Simulation summary

Task: estimate the r²SCAN+SOC result for an AgCu2Mg(100) slab [I4/mmm, #139] (d_slab = 7.7 Å) (remark: doubtful: the k-mesh, or the interpolation on it, may be too coarse).
Answer: work function 3.97 eV